DFT results

According to r2SCAN+rVV10, Mg4CsP3 (P4/mmm) has a me* of 0.37 mₑ.

At the r2SCAN+rVV10 level, K3NdTb2Te6 (C2/m) shows a me* of 0.48 mₑ.

According to r2SCAN+rVV10, RbCmS2 (P63/mmc) has a me* of 0.67 mₑ.

According to r2SCAN+U, WNiMg2O6 (R3) has a me* of 4.30 mₑ.